r²SCAN predicts that TaHf2Mg2LiN6 (Fddd) has a mass density of 8.67 g/cm3 and an E_coh per atom of 6.07 eV per atom.
r2SCAN+rVV10 gives Ga6TaHf (P4/mmm) a mass density of 10.11 g/cm3, an energy above the convex hull of competing phases of -7 meV/atom, an E_coh per atom of 4.49 eV per atom and a DOS at E_F of 0.15 per eV per atom.
r²SCAN predicts that Co3ScB (Pm-3m) has a mass density of 6.77 g/cm3, an energy above the convex hull of competing phases of 97 meV/atom, an E_coh per atom of 5.15 eV per atom and a DOS at E_F of 0.31 per eV per atom.
r2SCAN+rVV10 predicts that Al6RbO2N5 (P-4m2) has a mass density of 3.65 g/cm3, an energy above the convex hull of competing phases of 82 meV/atom and an E_coh per atom of 5.71 eV per atom.